Computed values

DFT (r2SCAN) gives Ti₂TaCo₃ in Cm, #8 (uniaxial strain ∥ [001]: -1.6%) a first-shell Co bond distance (max.) of 2.930 Å and a strain averaged over the two transverse directions of 0.688 %.

MACE-MPA-0+D3(BJ) (machine-learned potential) gives BiSb3Si4O14 in R-3m a lowest optical phonon frequency at Γ (imaginary shown as negative) of -194.7 cm-1.

SCAN predicts that AuAlMo₂O₈ in P2, #3 has a calculated bandgap of 0.6 eV.

DFT (PBEsol) gives YRu2 in P63/mmc a calculated bandgap of 0.0 eV. As measured, it has a band gap of 0 eV (C14, a metal, no gap).